Computed values

Calculations on the surface reaction IrH(ads) → Ir(ads) + H(ads) on Ir(111) with harmonic transition-state theory on rev-vdW-DF2 (remark: this method missed its lab check on barriers) yield a log10 of the forward rate constant in s⁻¹ (200 °C) of 9.1, a log10 of the forward rate constant in s⁻¹ (300 °C) of 9.8, a log10 of the forward rate constant in s⁻¹ (400 °C) of 10.4 and a log10 of the backward rate constant in s⁻¹ (300 °C, per site at unit coverages) of 10.6.

With DFT (r2SCAN), we obtain for beryllium-doped InAs (F-43m) with a dopant concentration of 2.8×10²⁰ atoms/cm³ (1.56% of the indium replaced) (ordered doping with neutral centers, lattice parameters constrained to undoped r2SCAN+rVV10 values, excluding spin-orbit coupling) (remark: the same calculation in HSE06 missed its lab check) a rise of the absorption edge of 0.262 eV, an optical effective mass of the holes of 0.477 m_e and a unscreened plasma energy of 0.896 eV.

Calculations on CoCp(CO)2 adsorbed on Si(100)-(2×1), with one Cl on each dimer atom (coverage 0.85 per nm², intact) with r²SCAN+rVV10 yield a net Bader charge on the adsorbate of 0.02 e and a vacuum level shift on adsorption of -0.26 eV.

With DFT (PBEsol), we obtain for fluorine displaced off-center from the ruthenium lattice site in elemental ruthenium in No. 194 (remark: not checked against measurements) a formation energy relative to that of F's most stable site of 0.00 eV.

With hybrid DFT (HSE06), we obtain for F on C's site next to interstitial F in 4H-SiC in P63mc (in its lowest form at each charge) (remark: not checked against measurements) a transition level above the valence band top at a hydrostatic volume change of -1.5% (+2/+1) of 2.199 eV, a transition level above the valence band top at a hydrostatic volume change of +1.5% (+2/+1) of 2.166 eV, a transition level above the valence band top at -2% biaxial strain in the (001) plane (+2/+1) of 2.090 eV, a transition level above the valence band top at +2% biaxial strain in the (001) plane (+2/+1) of 2.059 eV, a transition level above the valence band top at -1% strain under uniaxial stress along [100] in the most favourable orientation (+2/+1) of 2.156 eV and a transition level above the valence band top at +1% strain under uniaxial stress along [100] in the most favourable orientation (+2/+1) of 2.162 eV.

Calculations on an O atom (bonded to 1 In and 2 Zn; to 1 In and 3 Zn without the defect; 3.22 Å from the defect) at interstitial H (charge -1; as a hydroxyl; nearest metals Zn at 2.4 Å, Zn at 2.4 Å, Ga at 2.7 Å, In at 3.0 Å and Zn at 3.4 Å) in amorphous InGaZnO4 of low density (5.24 g/cm³) with HSE06 on r²SCAN geometries (remark: such values missed their lab check; a learned potential made the glass; metals trap two of the electrons, and in HSE06 such forms are almost never as stable as charge +1; includes a lasting rearrangement of the glass) yield a quadrupole coupling C_Q of ¹⁷O of 3.81 MHz.

Calculations on La-substituted wurtzite AlN (33.3% cation-site substitution) ((0001) layer biaxially strained by 0%, one quasi-random Al32La16N48 structure, one polar domain) with DFT (LDA) (remark: the same calculation in r2SCAN+rVV10 missed its lab check) yield a piezoelectric constant d33,f of a clamped film (along its normal) of 5.74 pm/V.

Calculations on NbZrP in Pnma, orthorhombic (structure optimized with r2SCAN, axes chosen so that c > a > b) with LAK yield a ballistic conductance per area (across the (111) plane) of 0.353 ×10¹⁵ S/m².

With r²SCAN+rVV10, we obtain for the etch step *NH + HCl(g) → Cl (on 1 Al) + *NH-H (HCl splitting its H-Cl bond; once the site has reacted with 1 HCl) on clean AlN(10-10) surface (0.93 nm² slab model) (remark: not checked against measurements) an activation barrier (from the adsorbed state) of 0.23 eV, a transition-state energy (relative to the separated reactants) of -0.38 eV and a reverse barrier of 1.94 eV.

Calculations on the removal of one iodine atom from an isolated RhI3 molecule to leave RhI2 with ωB97M-V//ωB97X-D3(BJ) (remark: not checked against measurements; includes a large, rough spin-orbit shift; a ground state's spin is unsure) yield a bond dissociation energy at 0 K of 1.40 eV.

With ωB97M-V//ωB97X-D3(BJ), we obtain for the gas-phase DEA reaction RhOF + e⁻ → RhO + F⁻ (remark: not checked against measurements) a thermochemical threshold energy at 0 K of 0.79 eV.

With PBEsol ΔSCF on r²SCAN+rVV10 geometries, we obtain for a surface O atom (bonded to H and 2 Hf; 0.3 Å below the adsorbate-free surface's top heavy atom) beside intact adsorbed O3 on hydroxylated monoclinic HfO2(-111) surface (2.3 terminal OH/nm², 2.3 bridging OH/nm²) (surface coverage 0.76 nm⁻²) (remark: its lab check passed, but had no case like this) a core-level O 1s binding energy (from the vacuum level of the adsorbate-free surface, calibrated to one measured line) of 536.33 eV and a core-level O 1s binding-energy shift (relative to the substrate's own line) of 0.98 eV.

With DFT (PBEsol), we obtain for Mo in Im-3m, cubic (stretched along [110], otherwise unconstrained) (remark: past the first instability in r2SCAN) a true tensile stress (at 37.5% tensile strain) of 43.9 GPa.

Calculations on the removal of one chlorine atom from an isolated NbFCl4 molecule to leave NbFCl3 with ωB97M-V//ωB97X-D3(BJ) (remark: not checked against measurements) yield a bond dissociation energy at 0 K of 2.92 eV.

With rev-vdW-DF2 on r²SCAN+rVV10 geometries, we obtain for one In atom on free-standing monolayer h-BN with a single N vacancy (remark: the same calculation in r2SCAN+rVV10 missed its lab check) a binding energy (at its deepest site, against the free atom, positive if bound) of 1.84 eV, an energy relative to the free atom (at the transition state for passing through) of 3.43 eV, an energy relative to an adatom on the pristine sheet (at its deepest site) of -1.55 eV and an energy relative to an adatom on the pristine sheet (at the transition state for passing through) of 3.72 eV.

With rev-vdW-DF2, we obtain for the loss of one H atom from adsorbed CHNH2 to the Cu(111) surface, leaving CHNH* and H* (remark: this method missed its lab check) an activation barrier from the adsorbed reactant of 1.12 eV.

Calculations on a free-standing (001) film of 6 cation layers cut from polar orthorhombic (Pca21) ZrO2 (polar axis c, with 1 × (O replaced by N on the positive face and O replaced by F on the negative face) per 27 Å² cell) with LDA on r²SCAN+rVV10 geometries (remark: not checked against measurements) yield a surface energy (mean of both faces, relative to the crystal and free HF and NH3 and H2O at 0 K) of 2.2 J/m2, an energy relative to the bulk monoclinic (P21/c) phase and free HF and NH3 and H2O at 0 K of 664.2 meV per cation, an energy of the crystal that it was cut from relative to the bulk monoclinic (P21/c) phase of 40.1 meV per cation and a vacuum level at the polarization's positive face minus that at its negative face of 0.41 eV.

Calculations on the gas-phase reaction Sn(dmap)2 + H2O → Sn(OH)(dmap) + Hdmap (dmap: 1-dimethylamino-2-propoxo) with PBE0-D3(BJ) (remark: not checked against measurements) yield a reaction enthalpy at 298 K of 41.6 kJ/mol and a reaction entropy at 298 K and 1 bar of 60 J/(mol K).

Calculations on the second intermediate in the aqueous cleavage of the Ge-Ge bond of GeH(GeH3)F-GeH3 (a cluster model of germanium) by HF (3 further explicit waters, etchant at 1 mol/L, associative path; at this point: with the bond broken and a new group on the center) with ωB97M-V/SMD//B3LYP-D4 yield an intrinsic atomic orbital charge on the central Ge of 1.14 e and an intrinsic atomic orbital charge on the leaving Ge of -0.38 e.

Calculations on the gas-phase ion-pair formation e⁻ + Mo(NtBu)2Br → Mo(NtBu)2⁺ + Br⁻ + e⁻ with PBE0-D3(BJ)//ωB97X-D3(BJ) (remark: not checked against measurements) yield a thermochemical threshold energy at 0 K of 7.05 eV.

Calculations on gaseous CoCl2(AsH3) (name: (arsine)dichlorocobalt) with r²SCAN-D4//ωB97X-D3(BJ) (remark: not checked against measurements; a ground state's spin is unsure) yield an adiabatic ionization energy of 8.59 eV.

Calculations on the monocation [Ga(H3SiO4)2(H2O)4]⁺ in water solution (octahedral, singlet, ligand bound by 2 O, protonated at O ×6; ligand, in any protonation state: silicate) with ωB97M-V/SMD//B3LYP-D4 with no outer waters yield a HOMO energy of -11.354 eV, a LUMO energy (may be a diffuse state) of 0.313 eV, a continuum solvation energy of -330.8 kJ/mol and a dipole moment (about the center of mass) of 3.33 D.

With ωB97M-V//ωB97X-D3(BJ), we obtain for the reactant complex of the gas-phase abstraction Ni(dmap)2 + H → Ni(CH3N(CH3)CHCH(CH3)O)(dmap) + H2 (doublet; dmap: 1-dimethylamino-2-propoxide) (remark: not checked against measurements) an enthalpy at 298 K relative to the separated reactants of -80.7 kJ/mol.

With ωB97M-V//PBE0-D3(BJ), we obtain for the gas-phase reaction SnH3(NEtMe) → SnH4 + MeN=CHMe (remark: not checked against measurements) a reaction enthalpy at 298 K of 58.0 kJ/mol, a Gibbs energy of reaction at 298 K and 1 bar of 16 kJ/mol, a Gibbs energy of reaction at 500 K and 1 bar of -13 kJ/mol and a Gibbs energy of reaction at 700 K and 1 bar of -42 kJ/mol.

Calculations on an O atom (neighbours Ga at 1.87 Å (which has 3 O), In at 2.06 Å (6 O), In at 2.11 Å (6 O); 3.18 Å from the defect) at an O vacancy holding one H (charge -1; as H on metal; the missing O was bonded to 3 In and 1 Ga; nearest metals Ga at 1.6 Å, In at 1.7 Å, In at 2.3 Å, In at 2.5 Å and Ga at 3.7 Å) in amorphous In-Ga-Zn oxide (In:Ga:Zn = 3:2:1) with DFT (r2SCAN) (remark: such values missed their lab check; a learned potential made the glass; it may ionize in a larger cell; metals trap two of the electrons, and in HSE06 such forms are almost never as stable as charge +1) yield a quadrupole coupling C_Q of ¹⁷O of 4.62 MHz and a field-gradient asymmetry η of 0.22.

With rev-vdW-DF2, we obtain for an adsorbed layer of oxygen atoms on ScSi(010) (Sc/Si-terminated, unit cell with c < a < b) (lateral cell area: 1.16 nm²) (remark: not checked against measurements; the surface itself rearranges; the program warned about an electronic state) a mean formation energy per adsorbate (14.6 per nm², against O2(g)) of -4.27 eV.

With PBEsol on r²SCAN geometries, we obtain for silicon in place of an tungsten atom in amorphous WN (mean value over the sites sampled) (remark: not checked against measurements; a learned potential made the glass; some hops don't start from their lowest state; some hops differ from the host atom's; sites were chosen for an easy hop of the host's atom) a binding energy to a neighbouring W vacancy (positive if they attract) of 0.10 eV and an activation energy of the vacancy hop relative to W's own (barrier difference less binding) of -1.08 eV.

With optB88-vdW//rev-vdW-DF2, we obtain for the reaction N2H4* → NH2NH* + H* on Rh(111) precovered with 1.3 acac per nm² (1.57 nm² cell, acac: acetylacetonate) (remark: the same calculation in rev-vdW-DF2 missed its lab check on clean surfaces' barriers; the clean surface's cell may differ in width) an energy of the transition state less that on the clean surface, both relative to the gas of -0.13 eV.

Calculations on oxygen at an interstitial site (O(i)) in RhSi in Pnma, orthorhombic (1 bar O2 atmosphere, in the absence of compound formation) with PBEsol on rescaled r²SCAN geometries (remark: not checked against measurements) yield a log10 of the solubility in O atoms per host atom (100 °C) of -8.9, a log10 of the solubility in O atoms per host atom (400 °C) of -7.2 and a log10 of the solubility in O atoms per host atom (800 °C) of -6.3.

Calculations on the complex formed by a carbon dopant on a silicon site and a phosphorus dopant on a silicon site (C(Si)–P(Si)) in beta-Si3N4 (charge 0, spin 1/2, about C1 symmetry, nucleus: Si with 4 N at 1.75 to 1.78 Å, 2.99 Å from the atom with the most spin) with hybrid DFT (HSE06) (remark: the isotropic part lacks core polarization) yield a principal ²⁹Si hyperfine value (smallest in size) of -61.6 MHz, a principal ²⁹Si hyperfine value (middle in size) of -62.0 MHz and a principal ²⁹Si hyperfine value (largest in size) of -73.5 MHz.

With PBEsol ΔSCF on r²SCAN+rVV10 geometries, we obtain for an O atom (in C3H9OSi; bonded to C and Si; accepting an H bond from O) of the adsorbed product of the step O-H* + SiMe3(OMe) → O-SiMe2(OMe)* + CH4 on amorphous SiO2 with 4.1 OH per nm² (coverage 0.69 per nm²) (remark: its lab check passed, but had no case like this; one small patch, and a learned potential made the glass; the surface is metastable, as it has a lower form; the product may have lower forms) a core-level O 1s binding energy (from the vacuum level of the adsorbate-free surface, calibrated to one measured line) of 538.33 eV and a core-level O 1s binding-energy shift (relative to the substrate's own line) of 0.17 eV.

With PBE0-D3(BJ)/SMD//B3LYP-D4, we obtain for the aqueous cleavage of the Si-N bond of Si(SiH3)(NH2)2-NHSiH3 (a cluster model of silicon-rich nitride) by HF2⁻ (plus 3 explicit H2O, etchant conc. 1 M, proceeding associatively) (remark: this method missed its lab check; the change with temperature is unreliable; probably overstates the barrier, as another protonated group would leave first; ωB97M-V's Si-N barriers are far below those from measured etch rates) a log10 of the Eyring rate per bond in s⁻¹ (80 °C, 1 mol/L of etchant) of 1.7.